Calculated properties

With revTPSS, we obtain for Ru3Rh [Pmm2] a density of states within about 0.2 eV of the Fermi level of 0.896 states/eV per atom and a mean Fermi velocity of 5.031 10⁵ m/s.
Calculations on SiSn [P3m1] with PBEsol yield a density of states within about 0.2 eV of the Fermi level of 0.183 states/eV per atom.
Calculations on hexagonal CuBaSb [P63/mmc] (P = 1 GPa) with SCAN yield a density of states within about 0.2 eV of the Fermi level of 0.097 states/eV per atom.
With optB88-vdW, we obtain for rhombohedral SnMgLi2Ge2 [R3m] a density of states within about 0.2 eV of the Fermi level of 0.154 states/eV per atom.
Calculations on monoclinic PdPTe [Cm] ([100] axis strained uniaxially by +2%) with LDA yield a density of states within about 0.2 eV of the Fermi level of 0.411 states/eV per atom, a mean Fermi velocity of 7.749 10⁵ m/s, an energy relative to the unstrained cell of 1.958 meV/atom and a uniaxial stress, positive in tension of 1.771 GPa.
Calculations on tetragonal Cu2Li [I4/mmm] with PW91 yield a density of states within about 0.2 eV of the Fermi level of 0.307 states/eV per atom.
With r2SCAN, we obtain for rhombohedral Ti3Hf2CN4 [R-3m] a density of states within about 0.2 eV of the Fermi level of 0.362 states/eV per atom.
With r2SCAN, we obtain for monoclinic NbTaCN [Pm] ([100] axis strained uniaxially by -3%) a density of states within about 0.2 eV of the Fermi level of 0.564 states/eV per atom, an energy relative to the unstrained cell of 5.495 meV/atom and a uniaxial stress, positive in tension of -4.078 GPa.
Calculations on tetragonal Nb3TiCN3 [P4/mmm] with LAK (remark: doubtful: the k-mesh, or the interpolation on it, may be too coarse) yield a density of states within about 0.2 eV of the Fermi level of 0.485 states/eV per atom.
With revTPSS, we obtain for tetragonal RuTa a density of states within about 0.2 eV of the Fermi level of 0.981 states/eV per atom and a mean Fermi velocity of 4.957 10⁵ m/s.
With WC, we obtain for tetragonal WTaC2 [P4/mmm] a density of states within about 0.2 eV of the Fermi level of 0.405 states/eV per atom and a mean Fermi velocity of 8.287 10⁵ m/s.
With PBE, we obtain for monoclinic RuZrSr2O6 [C2/m] (under uniaxial strain of +3% in the [100] direction, other dimensions fixed) a density of states within about 0.2 eV of the Fermi level of 0.287 states/eV per atom, a spin polarisation near the Fermi level of -99.42 %, a largest spin moment on one atom of 1.103 μB, an energy relative to the unstrained cell of 8.837 meV/atom and a uniaxial stress, positive in tension of 7.108 GPa.
Calculations on tetragonal GaMnCu2Se4 [I-4] ((001)-plane biaxial strain: -1.6%) with PBEsol yield a density of states within about 0.2 eV of the Fermi level of 0.327 states/eV per atom, a spin polarisation near the Fermi level of 99.29 % and a largest spin moment on one atom of 4.030 μB.
Calculations on HfTa3 [Cmmm] (+3% uniaxial strain along [001], other dimensions held) with LAK yield a density of states within about 0.2 eV of the Fermi level of 1.387 states/eV per atom.
With revPBE+SOC, we obtain for hexagonal MoTaS4 [P-6m2] a density of states within about 0.2 eV of the Fermi level of 0.370 states/eV per atom.
With r2SCAN, we obtain for hexagonal Ir5La [P6/mmm] (using the LaCu5 cell parameters) a density of states within about 0.2 eV of the Fermi level of 1.039 states/eV per atom.